Task: estimate the HISS result for the (110) surface of NbPt2 [Immm] (6.8 Å film).
Answer: theoretical band gap 0.00 eV